Computed values

P in the Ru matrix (T = 600 K) was studied in DFT (r2SCAN), where its grain-boundary segregation free energy ΔG_seg equals -1.267 eV, its minimum segregation energy equals -1.818 eV and its volume change per solute atom equals -1.384 Å3.
Within DFT (r2SCAN), Mn in the Ag matrix (T = 450 K) is found to have a grain-boundary segregation free energy ΔG_seg of -0.013 eV, a minimum segregation energy of -0.025 eV and a volume change per solute atom of -1.142 Å3.
Within DFT (r2SCAN), Mn dissolved in Co (hcp) at 850 K is found to have a grain-boundary segregation free energy ΔG_seg of -0.444 eV, a minimum segregation energy of -0.409 eV and a volume change per solute atom of 3.158 Å3.
Within DFT (r2SCAN), Al in the Ti matrix (T = 800 K) is found to have a grain-boundary segregation free energy ΔG_seg of -0.152 eV, a minimum segregation energy of -0.074 eV and a volume change per solute atom of -2.361 Å3.